crystal; space group; system; method; E_onset (α = 10 μm⁻¹) [eV]; spectral reflectance at 589 nm [%]; index of refraction n for 589 nm light; k (589 nm); index of refraction n for 193 nm light; k (193 nm); expt.
ScN; P42/mnm, No. 136; -; GW (G0W0 from HSE06); 4.592; 16.53; 2.370; 0.000; 2.920; 1.591; ScN (Fm-3m): refractive index = 2.46
Sc2InAlN4; Pm, No. 6; -; GAM; 3.296; 22.74; 2.823; 0.011; 1.828; 1.907; -
NaLiSc2S4; P3m1, No. 156; (1,1) superlattice; HSE06; 3.626; 18.73; 2.526; 0.000; 2.212; 1.758; -
Cu2GeSSe2; Cmc21, No. 36; -; PBEsol; 0.943; 35.90; 3.276; 1.469; 2.210; 1.764; -
La2Se3; P21/m; -; HLE17; 1.522; 27.89; 2.731; 1.109; 2.078; 1.915; -
CdCN2; R-3m, No. 166; -; r2SCAN+D3(BJ); 4.411; 13.32; 2.150; 0.000; 1.984; 1.248; -
Rb2CuAuC4; P4/mmm; 1 + 1 superlattice; N12-SX; 3.093; 11.96; 2.057; 0.000; 1.326; 0.569; -
Mg2SnGeO6; C2/m; 1 + 1 superlattice; MS0; 4.580; 10.83; 1.981; 0.000; 2.173; 0.451; -
Be8CoIrAl2; P-4m2, No. 115; (1,1) superlattice; r2SCAN; 1.122; 48.26; 4.548; 2.092; 1.938; 2.740; -
Mg3ZnSe2S2; Pm, No. 6; (2,2) superlattice; PBEsol; 3.547; 18.63; 2.519; 0.001; 2.184; 1.540; -
Sr2SiGeO6; Pmma, No. 51; (2,2) superlattice; PBEsol; 5.618; 14.28; 2.206; 0.125; 2.444; 0.259; -
BaCaMg4Sb4; Cmmm; 1 + 1 superlattice; PBEsol; 1.399; 49.08; 4.678; 2.124; 0.627; 2.022; -
ScInN2; P-421m, No. 113; (2,2) superlattice; GAM; 2.671; 23.91; 2.904; 0.163; 1.683; 2.025; -
GeS2; P42/nmc, No. 137; -; r2SCAN+D3(BJ); 3.728; 21.60; 2.734; 0.078; 2.256; 1.940; GeS2 (amorphous): refractive index = 2.2 (at 589 nm)
AlGaTe3; Pmm2, No. 25; (2,2) superlattice; r2SCAN; 2.805; 25.95; 3.075; 0.073; 1.633; 2.161; -
AlGaSSe2; Pmm2; 2 + 2 superlattice; r2SCAN; 4.026; 17.25; 2.421; 0.000; 2.478; 1.911; -
Cd3S2Se; Cc, No. 9; -; HSE06; 3.317; 21.11; 2.686; 0.181; 2.669; 1.671; -
LiScS2; P3m1, No. 156; -; PBEsol; 2.378; 31.18; 3.529; 0.010; 1.936; 1.755; -
SrMgPF; P4/nmm, No. 129; -; WC; 3.008; 24.00; 2.921; 0.012; 0.753; 1.817; -
Mg3ZnS4; P-43m, No. 215; -; vdW-DF2; 3.624; 16.18; 2.346; 0.000; 2.076; 1.855; -
Mg2C3; C2/m, No. 12; -; M11-L; 3.249; 23.64; 2.893; 0.000; 1.319; 1.140; -